Calculated properties

- Hf2NSc (#194), -1.2% uniaxial strain along [11-20]: DFT-PBEsol wavenumber of the lowest-lying optical phonon at the Brillouin zone centre (negative if imaginary) 36.58 cm^-1
- K3P (#194), +2.4% biaxial strain in the (0001) plane: PET-OMat-S (machine-learned potential) strain-induced change in total energy 4.215 meV/atom, mean biaxial stress (tension positive) 0.733 GPa
- Ba2MgAu (P3m1): rSCAN density of states within about 0.2 eV of the Fermi energy 1.075 states/eV per atom
- Cu3O4Sr (#65), -0.5% uniaxial strain along [010]: DFT-r2SCAN mean atomic volume 13.3 Å^3/atom